First-principles data

crystal & symmetry & theory & net moment [μB/atom] \\
\hline
Fr$_{2}$CuF$_{6}$ & I4/mmm, No. 139 & DFT (r2SCAN) & 0.11 \\
La3Pd6Al2 & Im-3m & DFT (r2SCAN) & 0.12 \\
Na$_{4}$Sc$_{3}$VSe$_{8}$ & R-3m, No. 166 & DFT (r2SCAN) & 0.00 \\
Cr$_{2}$(NH$_{3}$)$_{6}$(NH$_{2}$)$_{3}$I$_{3}$ & P6$_{3}$/mmc, No. 194 & r2SCAN+rVV10 & 0.00 \\
CuCd$_{2}$(PO$_{4}$)$_{2}$ & P-1, No. 2 & DFT (r2SCAN) & 0.00 \\
LiSc$_{2}$Cl$_{6}$ & R3, No. 146 & DFT (r2SCAN) & 0.11 \\
MnRh$_{6}$Ir & P4/mmm, No. 123 & DFT (r2SCAN) & 0.00 \\
KAgNpTe3 & Cmcm & r2SCAN+rVV10 & 0.00 \\
Fr2LiCr3F12 & R-3m & r2SCAN+U & 0.50 \\
Ra$_{2}$SrNpO$_{6}$ & P2$_{1}$/c, No. 14 & DFT (r2SCAN) & 0.00 \\
VMoSe$_{2}$S$_{2}$ & P-6m2, No. 187 & r2SCAN+rVV10 & 0.17 \\
NaAgFeF$_{6}$ & P4$_{2}$nm, No. 102 & r2SCAN+U & 0.44 \\